We ran r2SCAN+rVV10 on Mg<sub>2</sub>TeS in R3m and found that its effective hole mass parallel to the ab plane is 0.64 m0 and its hole effective mass along [001] is 25 m0. When NbBeBi in Cmcm is calculated with r2SCAN+rVV10, the density of states at the Fermi energy including spin-orbit interaction is 0.31 per eV per atom. When AgNb<sub>13</sub>O<sub>33</sub> in C2 is calculated with DFT-r2SCAN, the electric field gradient V<sub>zz</sub> at Ag is 13.1 ×10²¹ V/m² and the EFG asymmetry parameter η at the Ag site is 0.23. We ran DFT-r2SCAN on CaMgS<sub>2</sub> in P4/mmm and found that its DOS effective mass m<sub>d</sub>* of the conduction band is 0.36 m0, its effective density of states in the conduction band at room temperature is 5.4e+18 cm⁻³, its gap to the next-higher conduction band is 0.61 eV, its m<sub>h</sub> is 0.97 m0, its density-of-states mass m<sub>d</sub>* for holes is 1.6 m0 and its N<sub>v</sub> at room temperature is 5.3e+19 cm⁻³. We ran DFT-r2SCAN on Ra2LaTaO6 in C2/m and found that its first-neighbor distance r(Ta–O) is 2.00 Å, its first-neighbor distance r(La–O) is 2.39 Å and its first-neighbor distance r(Ra–O) is 2.87 Å. We ran DFT-r2SCAN on NaBa4Sb3O12 in Im-3m and found that its EFG asymmetry parameter η at the Sb site is 0.00, its magnitude of the Sb quadrupole coupling constant is 433 MHz and its highest Sb NQR frequency is 130 MHz. We ran DFT-r2SCAN on BaGaAl in Cm and found that its average imaginary part of the interband relative permittivity (800–2500 nm) is 21. When GdTa<sub>3</sub>O<sub>9</sub> in P-1 is calculated with DFT-r2SCAN, the average electron effective mass is 0.68 m0. We ran DFT-r2SCAN on CaTiIr2Ga in I-4m2 and found that its density of states at the Fermi energy is 0.50 per eV per atom. When KVP<sub>2</sub>S<sub>7</sub> in C2 is calculated with DFT-r2SCAN, the calculated band gap is 0.9 eV. We ran DFT-r2SCAN on Ni3Zn5 in I4/mmm and found that its free-carrier plasma energy without interband screening is 5.26 eV, its smallest principal value of unscreened ħω_p is 5.17 eV, its position of the lowest plasmon resonance is 13.93 eV, its quasi-static Q<sub>LSPR</sub> (−ε<sub>1</sub>/ε<sub>2</sub>) at 633 nm is 0.62, its solar energy absorption of an opaque layer is 34 % and its T<sub>lum</sub> (film thickness 10 nm) is 40 %. We ran DFT-r2SCAN on the 119Sn Mössbauer parameters of Hf<sub>4</sub>SnC<sub>2</sub>S in P-6m2 and found that its Sn isomer shift δ (vs. CaSnO<sub>3</sub> or SnO<sub>2</sub>) is 2.02 mm/s, its tin quadrupole splitting Δ is 2.33 mm/s, its electric field gradient V<sub>zz</sub> at Sn is -28.1 ×10²¹ V/m² and its EFG asymmetry parameter η at the Sn site is 0.00. We ran DFT-r2SCAN on HfCuIn<sub>2</sub> in P4/mmm and found that its electric field gradient V<sub>zz</sub> at Hf is 2.94 ×10²¹ V/m², its EFG asymmetry parameter η at the Hf site is 0.00, its magnitude of the Hf quadrupole coupling constant is 240 MHz, its highest Hf NQR frequency is 51.4 MHz, its electric field gradient V<sub>zz</sub> at Cu is 2.20 ×10²¹ V/m² and its EFG asymmetry parameter η at the Cu site is 0.00. We ran DFT-r2SCAN on Mn<sub>6</sub>RuIr in P4/m and found that its density of states at the Fermi energy is 0.60 per eV per atom. When Mn<sub>8</sub>Ru in I4/mmm is calculated with DFT-r2SCAN, the electric field gradient V<sub>zz</sub> at Ru is -3.40 ×10²¹ V/m², the EFG asymmetry parameter η at the Ru site is 0.00, the magnitude of the Ru quadrupole coupling constant is 37.8 MHz and the highest Ru NQR frequency is 11.3 MHz. We ran DFT-r2SCAN on Ca2ScIrO6 in C2/m and found that its formation enthalpy is -2.6 eV atom⁻¹. We ran DFT-r2SCAN on Al<sub>2</sub>C in P6<sub>3</sub>/mmc and found that its elastic stiffness constant C<sub>11</sub> is 321 GPa, its elastic stiffness constant C<sub>12</sub> is 34.9 GPa, its elastic stiffness constant C<sub>13</sub> is 30.4 GPa, its elastic stiffness constant C<sub>33</sub> is 347 GPa and its elastic stiffness constant C<sub>44</sub> is 58.7 GPa. When Pr<sub>2</sub>Mn<sub>3</sub>Sb<sub>4</sub>S<sub>12</sub> in P-1 is calculated with DFT-r2SCAN, the sulfur 3p occupation number per atom is 4.8 and the barycentre of the filled part of the S 3p band referenced to the valence band edge E<sub>v</sub> is -2.99 eV. When GeSi in C2/m is calculated with r2SCAN shifted to the HSE06 gap, the calculated absorption onset relative to the band gap is 0.51 eV, the direct absorption edge (α = 10 μm⁻¹) is 2.24 eV, the linear absorption coefficient (direct transitions, 589 nm) is 5.0 per μm and the ideal solar cell efficiency for a 0.5 μm thick absorber with direct absorption only is 18.8 %. When Sr<sub>3</sub>Ca<sub>5</sub>Mn<sub>3</sub>Fe<sub>5</sub>O<sub>24</sub> in P1 is calculated with r2SCAN+U, the magnetic moment per atom is 0.7 μB/atom. We ran DFT-r2SCAN on PrAuIn in P-62m and found that its indium 5p occupation number per atom is 2.3 and its E<sub>F</sub>-referenced center of mass of the occupied In 5p partial DOS is -2.45 eV. When CaRh<sub>4</sub>In<sub>3</sub> in P4/mmm is calculated with DFT-r2SCAN, the reflectivity for light of wavelength 450 nm is 50 %, the reflectivity for light of wavelength 550 nm is 50 %, the reflectivity for light of wavelength 633 nm is 55 % and the reflectivity for light of wavelength 650 nm is 55 %. We ran DFT-r2SCAN on Ba<sub>4</sub>PtAu<sub>2</sub> in C2/m and found that its shear elastic modulus is 8.9 GPa, its Young modulus is 23.7 GPa, its Poisson's ratio is 0.33, its mass density is 6.69 g/cm3, its bulk modulus −V(∂P/∂V) is 23.5 GPa and its Ranganathan–Ostoja-Starzewski anisotropy index is 1.1. When Ba2CaSi2O6 in R-3m is calculated with r2SCAN shifted to the HSE06 gap, the direct absorption edge (α = 1 μm⁻¹) is 5.20 eV, the calculated absorption onset relative to the band gap is 0.66 eV, the direct absorption edge (α = 10 μm⁻¹) is 5.52 eV, the linear absorption coefficient (direct transitions, 589 nm) is 0.00 per μm and the ideal solar cell efficiency for a 0.5 μm thick absorber with direct absorption only is 0.0 %.